Simulation summary

| formula | symmetry | system | functional | remark | result |
|---|---|---|---|---|---|
| cesium lithium manganese telluride CsLiMnTe₂ | #119 | under biaxial strain of +0.8% in the (001) plane | LAK | not the ground state | largest on-site spin moment 4.418 Bohr magnetons |
| potassium thallium vanadium selenide K₂TlVSe₄ | #121 | 1.5 GPa | PBEsol+DMFT | - | highest long-lived on-site d-electron moment in the paramagnetic (PM) phase 0.036 Bohr magnetons; maximum short-time (τ = 0) d-shell moment 1.746 Bohr magnetons |